Simulation summary

| Crystal | Case | Method | Remark | Result |
|---|---|---|---|---|
| non-crystalline In-Ga oxide of metal composition In:Ga = 1:2 | O atom (neighbours Ga at 1.85 Å (which has 4 O), Ga at 1.86 Å (5 O), In at 2.20 Å (4 O); 3.64 Å from the defect) at an O vacancy holding one H (charge 0; as H on metal; the missing O was bonded to 1 In and 3 Ga; nearest metals Ga at 1.4 Å, Ga at 2.2 Å, In at 2.3 Å, Ga at 2.7 Å and Ga at 3.3 Å) | LAK on r2SCAN geometries | a learned potential made the glass; it may ionize in a larger cell; this form is never the stable one in HSE06 | spin-up minus spin-down s-electron count in the atomic PAW sphere 0.008 electrons; on-site p spin magnetisation within the PAW radius 0.033 electrons |
| gaseous CoCp(CO)(py) | name: carbonyl(cyclopentadienyl)(pyridine)cobalt | G0W0@ωB97X-D3(BJ)//ωB97X-D3(BJ) | not checked against measurements; a ground state's spin is unsure | ionization energy of occupied level 43, counted from the highest, degenerate levels grouped 33.8 eV |
| one Bi atom on free-standing monolayer 1H-MoS2 with Re in place of one Mo | - | HSE06+rVV10 on r2SCAN+rVV10 geometries | not checked against measurements; assumes that the spin changes freely | through-plane migration barrier across the sheet from the deepest site 6.07 eV |
| In₂O₃ in the amorphous state | In atom (bonded to 5 O at 2.06 to 2.30 Å), melt-quench model no. 5, without defects | r2SCAN with semicore states | such values missed their lab check, which had only other elements; a learned potential made the glass | ¹¹⁵In C_Q 210 MHz |